First-principles data

B2GP-PLYP-D3(BJ)//ωB97X-D3(BJ) run on reaction MoBr5(g) + e⁻ → MoBr4⁺(g) + Br(g) + 2e⁻ (remark: not checked against measurements) finished: thermochemical threshold energy at 0 K = 9.65 eV
B2GP-PLYP-D3(BJ)//ωB97X-D3(BJ) run on the gas-phase dissociative ionization e⁻ + GaH2(PH3) → GaH(PH3)⁺ + H + 2 e⁻ (remark: not checked against measurements) finished: thermochemical threshold energy at 0 K = 9.09 eV